## Hf2TiSe2Te4, neutral vacant Hf site in a sheet, 27-atom cell
LDA results
remark: doubtful
WF: 5.19 eV

## AgCd2AlTe4 (I-42m), Sb incorporated on the Te sublattice, 1 in 16
HSE06 results
remark: doubtful: it includes the strain energy of another functional's geometry
substitutional energy: 1.88 eV

## SrLaRu2Si2 (P4mm), neutral vacant Ru site, 24-atom cell, from the pure elements
SG4 results
E_form: 2.28 eV

## Ag (Im-3m)
WC results
electronic DOS in a window of about ±0.4 eV centered on the Fermi energy: 0.298 states/eV per atom

## Ba5SSe4 (Immm), (100) surface, 9.2 Å film
LAK results
electron affinity (EA): 1.78 eV

## LiCd2InTe4 (I-42m), Sn substituting for In, 1 in 4
r2SCAN results
unit-cell parameter a: 6.556 Å
lattice constant c: 12.88 Å
average of the 4 shortest interatomic distances from the doping site: 2.932 Å
ΔV/V (per-atom volumes): 0.618 %

## monoclinic wolframite-type CuWO4 (P2/c), (001) surface, 5.0 Å film
PBEsol results
remark: not the ground state
specific surface energy: 0.73 J/m^2

## Nb6Mo5Al (Immm), (001) surface, 20.3 Å film
r2SCAN results
specific surface energy: 2.82 J/m^2